DFT results

With PBEsol on r²SCAN geometries, we obtain for Co diffusing by the vacancy mechanism in hexagonal Al1 C1 V2 (space group P6₃/mmc, #194) (on Al's site, paired with a vacancy of Al) (remark: not checked against measurements; activation energies built on it missed their lab check) an E_m in the (001) plane of 0.88 eV and an energy of the highest solute–vacancy exchange transition state above the lowest-energy solute–vacancy pair of 0.88 eV. With PBEsol on r²SCAN geometries, we obtain for Fe migration by the vacancy mechanism in Cu (space group Fm-3m) (on Cu's site, paired with a vacancy of Cu) (remark: not checked against measurements) a 3D migration barrier of 0.88 eV, an energy of the highest solute–vacancy exchange transition state above the lowest-energy solute–vacancy pair of 0.88 eV and a vacancy–solute binding energy, positive for attraction of 0.03 eV. Calculations on Al migration by the interstitial mechanism in IrO2 (space group P42/mnm) with optB86b-vdW on r²SCAN geometries (remark: not checked against measurements) yield an energy barrier for migration parallel to [001] of 0.42 eV, a 3D migration barrier of 1.78 eV and an E_sol of Al at the highest saddle point (μ_Al = E_bulk) of -0.46 eV. With r²SCAN, we obtain for V_AuV_Al in monoclinic Al1 Au1 (space group P2₁/m, #11) (cell with β = 92°) (remark: this method missed its lab check on diffusion in compounds; a lower path may exist) a migration energy across (100) of 0.97 eV, an E_a for diffusion across (100) (formation + migration), stoichiometric crystal at 300 °C of 2.32 eV, a migration energy along the b axis of 0.42 eV, a b-axis diffusion activation energy, E_f + E_m, stoichiometric crystal at 300 °C of 1.78 eV, a migration energy across (001) of 0.89 eV and an E_a for diffusion across (001) (formation + migration), stoichiometric crystal at 300 °C of 2.24 eV. Calculations on W diffusing by the vacancy mechanism in cubic Ru1 Ti1 (space group Pm3̄m, #221) (on Ru's site, paired with a vacancy of Ru) with RPBE on r²SCAN geometries (remark: not checked against measurements; an upper bound; activation energies built on it missed their lab check) yield a 3D migration barrier of 3.94 eV and an energy of the highest solute–vacancy exchange transition state above the lowest-energy solute–vacancy pair of 3.50 eV. With GGA-PBEsol, we obtain for Hᵢ diffusion in Si-I (path: the lowest for long-range travel, charge +1) a barrier height for migration of 0.31 eV. With r²SCAN, we obtain for v_Pd in orthorhombic Pd1 Si1 (space group Pnma, #62) (remark: this method missed its lab check on diffusion in compounds) a migration energy along the b axis of 1.58 eV and a b-axis diffusion activation energy, E_f + E_m, stoichiometric crystal at 300 °C of 2.38 eV. With RPBE, we obtain for substitutional Si on the Y sublattice paired with a single Y vacancy in orthorhombic Si1 Y1 (space group Cmcm, #63) (remark: the same calculation in r2SCAN missed its lab check on diffusion in compounds; a lower path may exist) a c-axis migration barrier of 1.50 eV, a Q∥c (formation plus migration), stoichiometric crystal at 300 °C of 5.66 eV and a migration barrier along the c axis relative to the lowest metastable state on the path of 1.38 eV. With GGA-PBEsol, we obtain for H migration by the interstitial mechanism in wurtzite ZnO (space group P63mc) (path: the lowest for long-range travel, charge +1) (remark: not checked against measurements) a barrier height for migration of 0.58 eV. Calculations on vacancy-assisted diffusion of substitutional Cl on O sites in baddeleyite (ZrO₂) (path: the lowest for long-range travel within one plane, charge +1) with GGA-PBEsol (remark: not checked against measurements) yield a barrier height for migration of 2.19 eV. With RPBE on r²SCAN geometries, we obtain for Ag migration by the interstitial mechanism in TiB2 (space group P6/mmm) (remark: not checked against measurements) an E_m in the (001) plane of 1.93 eV, a 3D migration barrier of 2.55 eV, an energy of the true interstitial relative to the lowest-energy configuration, in which it occupies a host site of 1.47 eV and a direct interstitial hopping barrier (no intermediate substitutional configuration) of 0.46 eV. With PBEsol on r²SCAN geometries, we obtain for vacancy-assisted diffusion of substitutional Ru on N sites in tetragonal Al1 N2 Ti1 (space group I4₁/amd, #141) (an ordered alloy) (remark: not checked against measurements; a lower path may be missing; activation energies built on it missed their lab check) a 3D migration barrier of 3.48 eV and an energy of the highest solute–vacancy exchange transition state above the lowest-energy solute–vacancy pair of 3.48 eV. With RPBE on r²SCAN geometries, we obtain for Liᵢ diffusion in hexagonal Si3 Ti5 (space group P6₃/mcm, #193) (remark: not checked against measurements) an energy barrier for migration parallel to [001] of 0.28 eV, a 3D migration barrier of 2.13 eV and an E_sol of Li at the highest saddle point (μ_Li = E_bulk) of 2.15 eV. Calculations on the Al vacancy on Al-terminated L12 Al3Lu(110) (ideal cut, lowest-energy termination) with GGA-PBEsol (remark: the same calculation in r2SCAN missed its lab check on pure metals' adatoms; this ideal face wouldn't be stable in equilibrium) yield an E_m∥, migration barrier in the [001] direction of 0.66 eV, a Q_∥ (E_f + E_m) for diffusion parallel to [001], stoichiometric crystal at 300 °C of 1.05 eV and a migration energy in the [001] direction referenced to the lowest metastable state on the path of 0.66 eV. Calculations on v_Al in cubic Al1 Zr3 (space group Pm3̄m, #221) with RPBE (remark: the same calculation in r2SCAN missed its lab check on diffusion in compounds) yield a barrier height for migration of 2.04 eV and a Q (formation plus migration), stoichiometric crystal at 300 °C of 4.19 eV. Calculations on Si on Zr's site paired with one Zr vacancy in ZrSi (space group Cmcm) with GGA-PBEsol (remark: the same calculation in r2SCAN missed its lab check on diffusion in compounds; a lower path may exist) yield an energy barrier for migration in the a direction, E_m of 2.71 eV, a sum of defect formation energy and migration barrier along a, stoichiometric crystal at 300 °C of 7.93 eV, a migration barrier along the a axis relative to the lowest metastable state on the path of 2.63 eV, a migration energy along the b axis of 3.29 eV, a b-axis diffusion activation energy, E_f + E_m, stoichiometric crystal at 300 °C of 8.52 eV and an E_m (∥ b) from the lowest metastable minimum on the path of 3.22 eV. With RPBE, we obtain for an adatom of aluminum on the Al-terminated (111) facet of OsAl in the CsCl structure (ideal cut, lowest-energy termination) (remark: the same calculation in r2SCAN missed its lab check on pure metals' adatoms; this ideal face wouldn't be stable in equilibrium; uses lower magnetic states in which it wasn't relaxed) a barrier height for migration of 0.85 eV. Calculations on Al migration by the vacancy mechanism in Al (space group Fm-3m) (path: a nearest-neighbour hop) with GGA-PBEsol yield a barrier height for migration of 0.63 eV. Calculations on substitutional Ti on the Al sublattice paired with a single Al vacancy in orthorhombic Al2 Ti1 (space group Cmmm, #65) (with the a axis shorter than b) with RPBE (remark: the same calculation in r2SCAN missed its lab check on diffusion in compounds; uses lower magnetic states in which it wasn't relaxed) yield a c-axis migration barrier of 1.29 eV and a Q∥c (formation plus migration), stoichiometric crystal at 300 °C of 3.79 eV. With r²SCAN, we obtain for the Si vacancy on Si-terminated fluorite CoSi2(311) (ideal cut, lowest-energy termination) (remark: this method missed its lab check on pure metals' adatoms; this ideal face wouldn't be stable in equilibrium) an E_m∥, migration barrier in the [01̄1] direction of 0.44 eV and a Q_∥ (E_f + E_m) for diffusion parallel to [01̄1], stoichiometric crystal at 300 °C of 0.86 eV. Calculations on the Mo vacancy on Al/Mo-terminated A15 Mo3Al(211) (ideal cut, lowest-energy termination) with RPBE (remark: the same calculation in r2SCAN missed its lab check on pure metals' adatoms; a lower path may exist; this ideal face wouldn't be stable in equilibrium) yield an E_m∥, migration barrier in the [011̄] direction of 2.97 eV and a Q_∥ (E_f + E_m) for diffusion parallel to [011̄], stoichiometric crystal at 300 °C of 3.28 eV. Calculations on Al_i diffusion along the CsCl-type RuAl Σ5 (310)[001] symmetric tilt boundary with GGA-PBEsol (remark: not checked against measurements) yield a barrier height for diffusive migration along [001] of 2.02 eV. Calculations on Alᵢ in cubic Al1 Ni1 (space group Pm3̄m, #221) with RPBE (remark: the same calculation in r2SCAN missed its lab check on diffusion in compounds; its lowest form is Al on Ni's site plus Ni interstitial; a lower path may exist) yield a barrier height for migration of 0.32 eV, a Q (formation plus migration), stoichiometric crystal at 300 °C of 5.32 eV and a migration barrier E_m (reference: lowest metastable intermediate on the minimum-energy path) of 0.10 eV. Calculations on Tiᵢ in orthorhombic Si2 Ti1 (space group Fddd, #70) (with a the shortest axis and c the longest) with RPBE (remark: the same calculation in r2SCAN missed its lab check on diffusion in compounds) yield an energy barrier for migration in the a direction, E_m of 0.86 eV, a sum of defect formation energy and migration barrier along a, stoichiometric crystal at 300 °C of 4.66 eV, a migration energy along the b axis of 0.96 eV, a b-axis diffusion activation energy, E_f + E_m, stoichiometric crystal at 300 °C of 4.76 eV, a c-axis migration barrier of 0.86 eV and a Q∥c (formation plus migration), stoichiometric crystal at 300 °C of 4.66 eV.